r²SCAN predicts that an O atom (bonded to 3 Ga; 3.24 Å from the defect) at interstitial H (charge -1; as a hydroxyl; nearest metals Ga at 2.3 Å, Ga at 2.5 Å, Ga at 2.6 Å, Zn at 2.7 Å and Ga at 2.9 Å) in amorphous Ga-Zn oxide (Ga:Zn = 5:1) (remark: such values missed their lab check; a learned potential made the glass; metals trap two of the electrons) has a C_Q(¹⁷O) of 4.44 MHz and a quadrupolar asymmetry of 0.76. LAK on r²SCAN geometries gives an O atom (bonded to 2 In and 1 Ga at 1.81 to 2.15 Å) in amorphous phase of In-Ga-Zn-O with 3:1:1 cation stoichiometry (melt-quench model no. 5, without defects) (remark: such values missed their lab check; a learned potential made the glass) a C_Q(¹⁷O) of 5.54 MHz. r²SCAN predicts that an O atom (bonded to 2 In and 1 Ga; 2.99 Å from the defect) at interstitial H (charge -1; as H on metal; nearest metals In at 1.9 Å, In at 1.9 Å, In at 2.4 Å, In at 3.1 Å and In at 3.2 Å) in amorphous In-Ga oxide (In:Ga = 3:1) (remark: such values missed their lab check; a learned potential made the glass; usually not the lowest form at this charge) has a C_Q(¹⁷O) of 5.73 MHz and a quadrupolar asymmetry of 0.60. HSE06 on r²SCAN geometries predicts that an O atom (bonded to 2 In and 2 Zn; to 3 In and 2 Zn without the defect; 2.59 Å from the defect) at interstitial H (charge -1; as H on metal; nearest metals In at 1.9 Å, In at 1.9 Å, In at 2.5 Å, In at 3.1 Å and In at 3.4 Å) in amorphous In-Zn oxide (In:Zn = 2:1) (remark: such values missed their lab check; a learned potential made the glass; the structure isn't a minimum in HSE06; usually not the lowest form at this charge; includes a lasting rearrangement of the glass) has a C_Q(¹⁷O) of 3.17 MHz. HSE06 on r²SCAN geometries predicts that an O atom (bonded to 2 In and 2 Ga; 2.81 Å from the defect) at an O vacancy holding one H (charge -1; as H on metal; the missing O was bonded to 2 In and 2 Ga; nearest metals In at 1.6 Å, In at 2.0 Å, Ga at 2.2 Å, Ga at 3.0 Å and Ga at 3.3 Å) in amorphous oxide of In and Ga in the atomic ratio 2:1 (remark: such values missed their lab check; a learned potential made the glass; it may ionize in a larger cell; metals trap two of the electrons, and in HSE06 such forms are almost never as stable as charge +1; includes a lasting rearrangement of the glass) has a C_Q(¹⁷O) of 2.19 MHz. LAK on r²SCAN geometries gives an O atom (bonded to 4 Zn; 2.96 Å from the defect) at an O vacancy holding one H (charge -1; as H on metal; the missing O was bonded to 1 Ga and 3 Zn; nearest metals Ga at 1.7 Å, Zn at 1.9 Å, Zn at 2.1 Å, Zn at 2.3 Å and Ga at 3.5 Å) in amorphous oxide of Ga and Zn in the atomic ratio 1:2 (remark: such values missed their lab check; a learned potential made the glass; metals trap two of the electrons, and in HSE06 such forms are almost never as stable as charge +1) a C_Q(¹⁷O) of -1.05 MHz. HSE06 on r²SCAN geometries predicts that an O atom (bonded to 1 Ga and 2 Zn; to 1 Ga and 3 Zn without the defect; 3.80 Å from the defect) at interstitial H (charge -1; as a hydroxyl; nearest metals Zn at 2.5 Å, Zn at 2.5 Å, In at 2.7 Å, Zn at 2.7 Å and Zn at 2.8 Å) in amorphous phase of In-Ga-Zn-O with 1:1:4 cation stoichiometry (remark: such values missed their lab check; a learned potential made the glass; metals trap two of the electrons, and in HSE06 such forms are almost never as stable as charge +1; includes a lasting rearrangement of the glass) has a C_Q(¹⁷O) of -4.79 MHz. LAK on r²SCAN geometries predicts that an O atom (bonded to 4 Zn at 1.91 to 2.01 Å) in amorphous oxide of In and Zn in the atomic ratio 1:3 (melt-quench model no. 7, without defects) (remark: such values missed their lab check; a learned potential made the glass) has a C_Q(¹⁷O) of -1.98 MHz.